Calculated properties

Crystal; System; Theory; Remark; log k (base 10, k in s⁻¹) for the surface reaction from the adsorbed state at 250 °C
amorphous SiO2 with 4.1 OH per nm²; "reaction O-[C2H6ClSi]* + Ru(EtCp)2 → O-Ru(EtCp)* + [C2H6ClSi]EtCp (Ru(EtCp)2 = bis(ethylcyclopentadienyl)ruthenium) at a full inhibitor layer of dichlorodimethylsilane (bound by SiMe2Cl2 + H* → SiC2H6Cl* + HCl; 2.8 per nm²), less one molecule per cell,, 1.45 nm² cell, gas at 10 Pa"; transition-state theory on ωB97M-V//r²SCAN+rVV10; "not checked against measurements; from a constrained structure, not a true saddle; one patch of a glass that a learned potential made; the slab has a lower form; with estimated vibrations"; -18.2